Sc₂CN (P4/mmm, tetragonal) / r²SCAN (remark: doubtful: it includes the strain energy of another functional's geometry) / mixing enthalpy with respect to Fm-3m ScN and Fm-3m ScC 40.9 meV per atom